HSE06 predicts that ordered Hf0.5Zr0.5GeAs (P4mm, tetragonal) has a min. optical phonon freq. at Γ (imag. as negative) of 84.47 cm-1.
r2SCAN0 gives KGdTe2 (R-3m, rhombohedral) ([0001] axis strained by +1.6%, remaining dimensions unchanged) a maximum spin magnetic moment on a single atom of 6.855 μ_B.